Formula & Space group & Functional & Density [g/cm³] & Energy above competing phases [meV/atom] & Cohesive energy [eV/atom] & States at Fermi level [per eV per atom] \\
\hline
PdScSi & No. 62 & r²SCAN & 6.01 & -24 & 5.27 & 0.49 \\